B2Li2S5 (space group Cmcm, orthorhombic) by DFT (PBE) -> density 1.76 g/cm^3, decomposition energy (negative if stable) 0 meV/atom, cohesive energy of the solid 4.17 eV atom⁻¹
I2IrLa2 (space group R-3m, rhombohedral) by r2SCAN+rVV10 -> density 6.97 g/cm^3, decomposition energy (negative if stable) 57 meV/atom, cohesive energy of the solid 5.11 eV atom⁻¹, N(EF) 0.62 per eV per atom
Ge4SbTe5 (space group I4/m) by r2SCAN+D4 -> density 6.45 g/cm^3, decomposition energy (negative if stable) 89 meV/atom, N(EF) 0.43 per eV per atom
2H-BaCoO3 (space group P63/mmc) by DFT (PBE) -> density 6.05 g/cm^3, decomposition energy (negative if stable) -87 meV/atom, cohesive energy of the solid 5.08 eV atom⁻¹, N(EF) 0.52 per eV per atom [measured: density 6.1 g/cm³ (BaNiO3 type)]
AcCdCsTe3 (space group Cmcm, orthorhombic) by DFT (r2SCAN) -> density 5.51 g/cm^3, decomposition energy (negative if stable) -12 meV/atom, cohesive energy of the solid 3.41 eV atom⁻¹
AlIO (space group Pca21, orthorhombic) by r2SCAN+rVV10 -> density 4.17 g/cm^3, decomposition energy (negative if stable) 80 meV/atom, cohesive energy of the solid 4.80 eV atom⁻¹
B2F2O3Sr (space group P21/c, monoclinic) by DFT (r2SCAN) -> density 4.10 g/cm^3, decomposition energy (negative if stable) 8 meV/atom, cohesive energy of the solid 6.25 eV atom⁻¹
AsP3Tc (space group P-1, triclinic) by DFT (r2SCAN) -> density 5.25 g/cm^3, decomposition energy (negative if stable) 28 meV/atom, cohesive energy of the solid 4.25 eV atom⁻¹
CmHfTa3C5 (space group R3m) by DFT (r2SCAN) -> density 13.94 g/cm^3, decomposition energy (negative if stable) -7 meV/atom, cohesive energy of the solid 7.92 eV atom⁻¹, N(EF) 0.19 per eV per atom
BaCuFeO5Sm (space group P4mm, tetragonal) by r2SCAN+U -> density 6.85 g/cm^3, decomposition energy (negative if stable) -17 meV/atom
GdPtZn (space group Pnma, orthorhombic) by DFT (PBE) -> density 11.46 g/cm^3, decomposition energy (negative if stable) -64 meV/atom, cohesive energy of the solid 4.38 eV atom⁻¹, N(EF) 0.69 per eV per atom
F6MnNb (space group P-1, triclinic) by DFT (r2SCAN) -> density 3.69 g/cm^3, decomposition energy (negative if stable) -8 meV/atom, cohesive energy of the solid 4.99 eV atom⁻¹